Simulation summary

Crystal & Space group & System & Theory & Remark & Work function Φ [eV] \\
\hline
As1 Ba1 In1 & Pnma & (001) slab, slab thickness = 9.5 Å & r²SCAN+SOC & - & 3.45 \\
Al3 Ni1 Rh2 & P4/mmm & (101) slab, slab thickness = 11.2 Å & PBEsol & - & 4.07 \\
WPd5Cu4 & P4/mmm & (110) surface, 7.9 Å film & SOGGA & - & 4.89 \\
C1 In1 Nb1 Ta1 & P-6m2 & (11-20) slab, slab thickness = 4.7 Å & r²SCAN+SOC & - & 3.79 \\
Ni5 Ti3 & P4/mmm & (110) slab, slab thickness = 8.7 Å & HSE06 & - & 4.14 \\
C14 Laves phase TaV$_2$ & - & (10-10) slab, slab thickness = 13.1 Å & r2SCAN & - & 4.14 \\
half-Heusler DyPtSb & - & (110) slab, slab thickness = 4.6 Å & PBEsol+SOC & - & 3.47 \\
CaTl3 & Pm-3m & (311) surface, 5.7 Å film & HSE06 & - & 3.42 \\
Ni2AgCuIn8 & P422 & (110) surface, 4.6 Å film & r2SCAN & - & 4.25 \\
V4W & R-3m & (11-20) surface, 8.5 Å film & mTASK & - & 4.50 \\
La2SnO & - & (001) film, about 9 Å thick (on the ordered crystal's own axes), with Y for the outermost La & PBEsol & - & 3.79 \\
Co1 Fe1 Ni4 & Pmm2 & (110) slab, slab thickness = 6.0 Å & HSE06 & - & 4.41 \\
Mg3Zr2 & R-3m & (0001) surface, 12.9 Å film & r²SCAN+SOC & - & 3.94 \\
ScAuSn & - & (10-10) film, about 8 Å thick (on the ordered crystal's own axes), with Cu for the outermost Au & PBEsol & - & 4.44 \\
Co1 Mn1 Sn4 & - & film, in (100) orientation,, approximately 10 Å thick & r2SCAN & doubtful & 4.24 \\
titanium monoboride & Pnma & (110) slab, slab thickness = 8.1 Å & PBEsol & - & 3.91 \\
Nb3 Rh7 & C2/m & (100) slab, slab thickness = 13.7 Å & HSE06 & - & 4.01 \\
Cu3InSe4 & I-42m & (100) surface, 8.4 Å film & r²SCAN+D4 & - & 5.17 \\
Au1 Cs1 Se3 U1 & Cmcm & (110) slab, slab thickness = 8.0 Å & LDA & - & 4.02 \\
Cr1 Mo1 & - & film, in (010) orientation,, ~11 Å thick ({110} of the parent cubic lattice), outermost Cr replaced by Ta & PBEsol & - & 5.08 \\
Au1 Mg1 Zn2 & I-4m2 & (100) slab, slab thickness = 6.1 Å & PBEsol & - & 4.11 \\
Mo1 Ru1 V1 W1 & F-43m & (110) slab, slab thickness = 8.7 Å & r²SCAN+SOC & - & 4.80 \\
HfZr4C4N & I4/mmm & (110) surface, 9.3 Å film & HSE06 & - & 3.51 \\
Co3 Cu3 Pt1 & R3m & (11-20) slab, slab thickness = 6.4 Å & AM05 & - & 4.27 \\